Calculated properties

SiO2(101) (α-cristobalite, 4.9 single silanols/nm²), reaction O-Sn(iPr)(NMe2)2* + NH3 → O-Sn(iPr)(NH2)(NMe2)* + HNMe2 (co-reactant's ligand exchange; following O-H* + Sn(iPr)(NMe2)3 → O-Sn(iPr)(NMe2)2* + HNMe2; the grafted Sn is bonded to one O of the surface), 1.63 nm² supercell
functional: rev-vdW-DF2//r2SCAN+rVV10
remark: r2SCAN+rVV10 missed its lab check on barriers; a higher saddle may lie on the way; a lower path may exist; the saddle covers only part of the step
activation barrier (from the adsorbed state): 0.50 eV
transition-state energy (relative to the separated reactants): -0.13 eV
reverse barrier (from the adsorbed products): 0.12 eV
overall barrier (largest rise from any state to a later one, desorption included): 0.87 eV

a-Si2N2O with coverages of 1.7 nm⁻² for NH2, 3.4 nm⁻² for OH and 3.4 nm⁻² for NH, etch step (*N)(*O)2SiF + HF(g) → (*N)(*O)SiF2 + *OH (HF breaking the Si-O back bond, with a neighbouring group of the surface as the proton's relay), initial d(Si–F) = 1.59 Å, d(Si–O) = 1.62 and 1.62 Å, d(Si–N) = 1.70 Å at the reacting Si, cleaved bond 1.62 Å, cell area 1.18 nm²
functional: RPBE//r2SCAN+rVV10
remark: r2SCAN+rVV10 missed its lab check on barriers; its edge-sharing tetrahedra may be unusually reactive; one patch of a glass that a learned potential made; one site of one small amorphous model; the saddle may be that of another motion; the surface is metastable, as it has a lower form
activation barrier (from the adsorbed state): 1.98 eV
transition-state energy (relative to the separated reactants): 1.49 eV
reverse barrier: 1.47 eV

hydroxylated hexagonal La2O3(0001), with 10.0 OH per nm², reaction OH* + NH3 → NH2* + H2O (surface group's replacement), 1.20 nm² cell
functional: ωB97M-V//r2SCAN+rVV10
remark: not checked against measurements; a higher saddle may lie on the way; a lower path may exist; the product isn't quite the equation's; the saddle covers only a later part of the step
activation barrier (from the adsorbed state): 1.50 eV
transition-state energy (relative to the separated reactants): 0.93 eV

In2O3 with an amorphous structure, reaction In-O + NH3 → In-NH2 + H-O of one molecule with one In-O bond, single 2.1 Å bond chosen for low ETS, 5 O around the attacked In and 4 In around the leaving O, whose other bonds make 109°, 122° and 123° with this one
functional: PBE0-D3(BJ) on r2SCAN+rVV10 geometries
remark: barely checked against measurements; a learned potential made the glass; other bonds change too; probably about 0.2 eV too low, to judge by coupled cluster on molecules; the search is unsure in glasses with a metal; includes the molecule's move from another atom, where it may react more easily; leaves out any barrier to the bond's final parting
activation barrier (from the molecule's lowest state beside the bond): 0.18 eV